First-principles data

crystal & space group & system & functional & result \\
\hline
SrHfTe6 & - & isolated sheet & PBEsol & DOS within ~0.2 eV of E_F 0.360 states/eV per atom \\
Mo2CoS4 & C2/m & under biaxial strain of -2.25% in the (010) plane, other dimensions fixed & GFN1-xTB (tight binding) & DOS within ~0.2 eV of E_F 0.705 states/eV per atom; E_strain 13.63 meV/atom; avg. in-plane stress (+ = tension) -6.529 GPa \\
TaNbCo6 & P4/mmm & +1.6% biaxial strain in the (001) plane, other dimensions held & LDA & DOS within ~0.2 eV of E_F 1.123 states/eV per atom \\
Ag4AuCuSn2 & Amm2 & - & LDA & DOS within ~0.2 eV of E_F 0.257 states/eV per atom \\